Y₄ZnGe₃ (Pmm2) by r2SCAN => magnetization M 0.00 μB/atom
VOCl (Pmmn) by LDA => magnetization M 0.00 μB/atom
CaLaN (P3m1) by r2SCAN+rVV10 => magnetization M 0.00 μB/atom
Sr₂AgF₆ (P-1) by r2SCAN => magnetization M 0.00 μB/atom
Mn3CrP6Te2O24 (P1) by r2SCAN+U => magnetization M 0.00 μB/atom
BaSr₂Mg₂ (Cmcm) by r2SCAN => magnetization M 0.00 μB/atom
TiBr₂ (P-3m1) by PBEsol (remark: it relaxed far from the starting structure; in its own antiferromagnetic order) => magnetization M 0.00 μB/atom
La₄SnP₂ (Cmcm) by r2SCAN+rVV10 => magnetization M 0.00 μB/atom
La4GeSi3 (Cm) by r2SCAN => magnetization M 0.00 μB/atom
Ba₈Mg₂Ag (C2/m) by r2SCAN => magnetization M 0.00 μB/atom
Ca₂BiZrO₆ (R3) by r2SCAN => magnetization M 0.00 μB/atom
Ba₆TeS₄ (Cmcm) by r2SCAN+rVV10 => magnetization M 0.00 μB/atom